First-principles data

r²SCAN run on rhombohedral YbNi3 (R-3m) (remark: the magnetic order is undecided) finished: net spin moment = 0.33 μB/atom; vs expt.: saturation moment per atom 0.5 μB (probably not fully saturated)
r²SCAN run on tetragonal Ni5SbAs (P4/mmm) (remark: the magnetic order is undecided) finished: net spin moment = 0.07 μB/atom
r²SCAN run on cubic ThNiPb (F-43m) finished: net spin moment = 0.00 μB/atom
r²SCAN run on monoclinic LiSnS (C2/m) finished: net spin moment = 0.00 μB/atom
r²SCAN run on monoclinic SrLaNbVO6 (P2_1) finished: net spin moment = 0.00 μB/atom
r2SCAN+rVV10 run on Ge5Te6Cl8 (P-3) finished: net spin moment = 0.00 μB/atom
r²SCAN run on Zr2Ta3C4O (R-3m) finished: net spin moment = 0.00 μB/atom
r2SCAN+rVV10 run on orthorhombic BaAlON (Pbca) finished: net spin moment = 0.00 μB/atom
r²SCAN run on Pb2LaAl3O8 (Pn-3m) finished: net spin moment = 0.00 μB/atom
r²SCAN run on trigonal Sc5S4Cl2 (P-3m1) finished: net spin moment = 0.00 μB/atom
r2SCAN+rVV10 run on cubic ordered Cs0.875Li0.125Pb (Pa-3) finished: net spin moment = 0.00 μB/atom
r²SCAN run on calcite-type nitrate of soda finished: net spin moment = 0.00 μB/atom
r2SCAN+rVV10 run on triclinic ordered In0.75Ga0.25Se0.125S0.875 (P1) finished: net spin moment = 0.00 μB/atom
r²SCAN run on rhombohedral Ca2Sc3N4 (R-3m) finished: net spin moment = 0.00 μB/atom
optB86b-vdW run on monoclinic BiZn(OH)Te2·5H2O (Cm) finished: net spin moment = 0.00 μB/atom
r2SCAN+rVV10 run on monoclinic Ba3LaZr2Ti2N8 (Cm) finished: net spin moment = 0.00 μB/atom